Calculated properties

Crystal & Symmetry & Method & Lowest optical phonon at the zone centre (negative if imaginary) [cm⁻¹] \\
\hline
In$_{6}$N$_{2}$P$_{3}$As & P3m1, no. 156 & PBEsol & 28.60 \\